DFT results

## Au(100) [Fm-3m]/Na3OCl(100) [Pm-3m] junction, lattice match 2
r2SCAN+rVV10 results
remark: this method failed a lab check: work of separation
work of separation per unit area: 1.03 J m⁻²

## P63/mmc Co(0001) on P4/nmm PrOI(001), fit 2
r2SCAN+rVV10 results
remark: this method failed a lab check: work of separation
work of separation per unit area: 0.367 J m⁻²

## Si3N4(10-10) [P63/m]/CuGaSe2(110) [I-42d] junction
r2SCAN+rVV10 results
work of separation per unit area: 1.23 J m⁻²
shortest nearest-neighbour distance across the interface: 1.89 Å
interface dipole Δ: 0.114 eV

## Cu(100) [Fm-3m]/SrHfO3(010) [Pnma] junction
r2SCAN+rVV10 results
shortest nearest-neighbour distance across the interface: 2.02 Å
interface dipole Δ: 1.43 eV